Calculations on a freestanding HfO<sub>2</sub> membrane with (100) faces and 6 cation layers, derived from the antipolar orthorhombic Pbca polymorph (indexed in a 10.0 × 5.2 × 5.0 Å basis, double-sided replacement of oxygen with NH, 2 per side per 26 Å² cell) with r²SCAN+rVV10 (remark: not checked against measurements) yield a layer-averaged bond length for cation layer 1 (layer 1 outermost, both faces averaged) of 2.094 angstrom, a layer-averaged bond length for cation layer 2 (layer 1 outermost, both faces averaged) of 2.137 angstrom and a layer-averaged bond length for cation layer 3 (layer 1 outermost, both faces averaged) of 2.134 angstrom.
With r²SCAN+rVV10, we obtain for a slab model of the monoclinic Hf<sub>0.5</sub>Zr<sub>0.5</sub>O<sub>2</sub> (111) surface (P21/c, free-standing, 5 cation layers) (Hf and Zr ordered on alternate planes, bare slab biaxially strained by -3%) (remark: not checked against measurements) a mean metal–ligand bond distance ⟨d⟩ in metal layer 1 numbered from the termination with the higher vacuum level of 2.094 angstrom, a mean metal–ligand bond distance ⟨d⟩ in metal layer 2 numbered from the termination with the higher vacuum level of 2.110 angstrom, a mean metal–ligand bond distance ⟨d⟩ in metal layer 3 numbered from the termination with the higher vacuum level of 2.111 angstrom, a mean metal–ligand bond distance ⟨d⟩ in metal layer 4 numbered from the termination with the higher vacuum level of 2.110 angstrom and a mean metal–ligand bond distance ⟨d⟩ in metal layer 5 numbered from the termination with the higher vacuum level of 2.096 angstrom.
With r²SCAN+rVV10, we obtain for an unsupported (0001) nanosheet of 2 cation layers taken from the wurtzite polymorph of AlN (P6_3mc) (bare, faces named by its polarization as cut) (remark: not checked against measurements; the film left that phase as it relaxed, and what it became depends on the search) an average bond length in cation layer 1 from the positive polar surface of 1.810 angstrom and an average bond length in cation layer 2 from the positive polar surface of 1.810 angstrom.
Calculations on a freestanding ZrO<sub>2</sub> membrane with (112) faces and 4 cation layers, derived from the tetragonal P42/nmc polymorph (indexed with a = 3.6 Å, b = 3.6 Å, c = 5.2 Å, no adsorbates) with r²SCAN+rVV10 (remark: not checked against measurements; the film left that phase as it relaxed, and what it became depends on the search) yield a layer-averaged bond length for cation layer 1 (layer 1 outermost, both faces averaged) of 2.107 angstrom and a layer-averaged bond length for cation layer 2 (layer 1 outermost, both faces averaged) of 2.130 angstrom.
With r²SCAN+rVV10, we obtain for an unsupported 4-cation-layer slab model of the rutile (P42/mnm) GeO<sub>2</sub> (110) surface (bare surfaces) (remark: not checked against measurements) a layer-averaged bond length for cation layer 1 (layer 1 outermost, both faces averaged) of 1.872 angstrom and a layer-averaged bond length for cation layer 2 (layer 1 outermost, both faces averaged) of 1.888 angstrom.
Calculations on a freestanding MgO thin film with (100) surfaces and 8 cation layers derived from the Fm-3m rocksalt structure ((2×2) surface cell of 35 Å², 1 NH<sub>3</sub> adsorbed per side) with r²SCAN+rVV10 (remark: not checked against measurements) yield a layer-averaged bond length for cation layer 1 (layer 1 outermost, both faces averaged) of 2.098 angstrom, a layer-averaged bond length for cation layer 2 (layer 1 outermost, both faces averaged) of 2.098 angstrom, a layer-averaged bond length for cation layer 3 (layer 1 outermost, both faces averaged) of 2.094 angstrom and a layer-averaged bond length for cation layer 4 (layer 1 outermost, both faces averaged) of 2.094 angstrom.
Calculations on a freestanding anatase-phase (I41/amd) TiO<sub>2</sub> nanosheet with (110) faces and 12 cation layers (bare surfaces) with r²SCAN+rVV10 (remark: not checked against measurements) yield a layer-averaged bond length for cation layer 1 (layer 1 outermost, both faces averaged) of 1.812 angstrom, a layer-averaged bond length for cation layer 2 (layer 1 outermost, both faces averaged) of 1.958 angstrom, a layer-averaged bond length for cation layer 3 (layer 1 outermost, both faces averaged) of 1.929 angstrom, a layer-averaged bond length for cation layer 4 (layer 1 outermost, both faces averaged) of 1.950 angstrom, a layer-averaged bond length for cation layer 5 (layer 1 outermost, both faces averaged) of 1.941 angstrom and a layer-averaged bond length for cation layer 6 (layer 1 outermost, both faces averaged) of 1.944 angstrom.
Calculations on a free-standing (10-10) film of 6 cation layers cut from wurtzite (P63mc) GaN (2×1 cell, with 3 H2O taken up on each face per 33 Å² cell) with r²SCAN+rVV10 (remark: not checked against measurements) yield a layer-averaged bond length for cation layer 1 (layer 1 outermost, both faces averaged) of 1.916 angstrom, a layer-averaged bond length for cation layer 2 (layer 1 outermost, both faces averaged) of 1.949 angstrom and a layer-averaged bond length for cation layer 3 (layer 1 outermost, both faces averaged) of 1.948 angstrom.